Computed values

Calculations on tetragonal Ca$_2$PdSn (space group No. 123) with OFR2 (remark: doubtful) yield an average DOS within approximately ±0.2 eV of the Fermi level of 0.338 states/eV per atom and a ⟨v$_F$⟩ of 7.738 10⁵ m/s.
Calculations on tetragonal YRuSi (space group No. 129) (same cell size and shape as YFeSi) with vdW-DF-cx yield an average DOS within approximately ±0.2 eV of the Fermi level of 0.761 states/eV per atom.
With MS-B86bl, we obtain for cubic Fe$_7$Ga (space group No. 225) an average DOS within approximately ±0.2 eV of the Fermi level of 0.737 states/eV per atom, an electron spin polarization in an energy window around E$_F$ of -61.71 % and a largest local magnetic moment (spin contribution) of 2.850 μB.
With PBEsol+SOC, we obtain for rhombohedral PtAl$_4$ (space group No. 166) an average DOS within approximately ±0.2 eV of the Fermi level of 0.394 states/eV per atom.